Computed values

DFT-r2SCAN predicts that YAu7Al5 [#44] has a Re(ε) at 633 nm of -14 and an imaginary part of the dielectric constant at a wavelength of 633 nm of 23.